First-principles data

formula	space group	case	functional	remark	top zone-centre optical mode [cm-1]
ScPtNiGa	P6₃mc, #186	-	PET-OMat-S (machine-learned potential)	without LO-TO splitting	230
Zn2ScPd3	P4/mmm	-	PET-OMat-S (machine-learned potential)	without LO-TO splitting	251
Ti6CuP2	P-62m	-	r2SCAN	without LO-TO splitting	375
CoPdTi₂	Pm, #6	-	MACE-MPA-0 (machine-learned potential)	doubtful; without LO-TO splitting	212
Tm2PdPtP2	P-4m2	-	PET-OMat-S (machine-learned potential)	without LO-TO splitting	245
Ba2CuO2Cl2	I4/mmm	-	MACE-MPA-0 (machine-learned potential)	without LO-TO splitting	349
GaAl₂PAs₂	Imm2, #44	(100)-plane biaxial strain: -3%, cell clamped out of plane	PBEsol	without LO-TO splitting	464
ScPt7	Fm-3m	-	PET-OMAD-S (machine-learned potential)	without LO-TO splitting	224
W₃Co₂Al₃	P6̄2m, #189	-	PET-OMat-S (machine-learned potential)	without LO-TO splitting	351
SrFeAlSe₄	P4/nbm, #125	-	MACE-MPA-0 (machine-learned potential)	without LO-TO splitting	351
Ta₃W₃Ti₂	Immm, #71	-	EAM (force field)	without LO-TO splitting	318
Cu3Ag6In2	C2/m	-	MACE-MPA-0 (machine-learned potential)	without LO-TO splitting	155
Fe₃Co₃Pt₂Ni₂	P4mm, #99	-	MACE-MPA-0 (machine-learned potential)	without LO-TO splitting	248
Fe₆Co₂PdNi	P4mm, #99	-	EAM (force field)	doubtful: it relaxed to a cell whose proportions differ from the given one's by over 8%; without LO-TO splitting	280
SrSnSe₂	Pmc2₁, #26	-	PBEsol	without LO-TO splitting	165
TiRhPtCu	Pmmm	-	PET-OMat-S (machine-learned potential)	without LO-TO splitting	222